Q: What does DFT-r2SCAN give for ordered PbS₀.₆Se₀.₄ (110) in I4/mmm, tetragonal (thickness t = 12.0 Å)?
A: The theoretical minimum direct energy gap is 1.562 eV.

Task: estimate the DFT-PBEsol result for a (110)-oriented surface of Fe₃CoPtNi intermetallic in P4mm, tetragonal (thickness t = 5.6 Å) (remark: doubtful).
Answer: spin polarization near EF -50.57 %

Q: What does HISS give for the (100) surface of CsCdAs in P4/nmm (11.5 Å film)?
A: The theoretical band gap is 1.0 eV.

Task: estimate the DFT-HSE06 result for a (001)-oriented surface of Cr₂Ta₂C₃ (chromium tantalum carbide) in C2/m, monoclinic (thickness t = 9.7 Å) (remark: doubtful).
Answer: vacuum work function 4.2 eV

Task: estimate the AM05 result for a Hᵢ× center in Mg₁₄NbCu intermetallic in P-6m2, hexagonal (48 atoms per supercell).
Answer: density of states within about 0.4 eV of the Fermi energy 0.469 states/eV per atom

Task: estimate the DFT-r2SCAN result for a (100)-oriented surface of Fe₄Pt₄Ni intermetallic in I4/mmm, tetragonal (thickness t = 12.1 Å).
Answer: theoretical band gap 0.0 eV

Task: estimate the DFT-HSE06 result for a V_Cr× center in MnCr₂S₄ (manganese thiochromite) in P-1, triclinic (28 atoms per supercell) (remark: doubtful: the moment doesn't fit the electron count, so bands are partly filled on this k-mesh).
Answer: theoretical widest gap in the density of states around EF 0.770 eV, theoretical HOMO-LUMO gap 0.000 eV, total spin magnetic moment of the cell 2.25 μB and largest local spin magnetic moment μ_spin 4.132 μB

Task: estimate the DFT-r2SCAN result for Cu substituting for Ag in LaY4Ag in P4/mmm (1 in 4).
Answer: density of states within about 0.4 eV of the Fermi energy 1.389 states/eV per atom